DFT results

According to PET-OMat-S (machine-learned potential), a neutral Hf-on-Ti antisite in a sheet of HfTi2Te6 (36-atom cell, from the pure elements) has a ΔEf of -0.33 eV.